DFT results

monoclinic Cl₂Mo₅O₁₄ [Cm, monoclinic] by r2SCAN+rVV10 => magnetization M 0.0 μ_B/atom
orthorhombic GeS₅Sr₂Zn [Cmce, orthorhombic] by r2SCAN => magnetization M 0.0 μ_B/atom
Ti3Mn4Al [P4/mmm] by r2SCAN => magnetization M 0.8 μ_B/atom
rhombohedral In₅Mg₃Ru₂ [R-3m, rhombohedral] by r2SCAN => magnetization M 0.0 μ_B/atom
triclinic Ba₄CuN₃ [P-1, triclinic] by r2SCAN => magnetization M 0.0 μ_B/atom
triclinic Ir₂O₇Si [P1, triclinic] by r2SCAN+rVV10 (remark: the magnetic order is undecided) => magnetization M 0.0 μ_B/atom
monoclinic iron orthotantalate [P2/c, monoclinic] by r2SCAN+U+rVV10 => magnetization M 0.0 μ_B/atom
tetragonal Cu₈O₁₆Sr₃Y [P-4, tetragonal] by r2SCAN (remark: the magnetic order is undecided) => magnetization M 0.0 μ_B/atom
monoclinic Al₇C [P2/m, monoclinic] by r2SCAN => magnetization M 0.0 μ_B/atom
tetragonal PtSi₃ [I4mm, tetragonal] by r2SCAN => magnetization M 0.0 μ_B/atom
LaSnSbO6 [P312] by r2SCAN+rVV10 => magnetization M 0.0 μ_B/atom
YMgCH [Pnma] by r2SCAN+rVV10 => magnetization M 0.0 μ_B/atom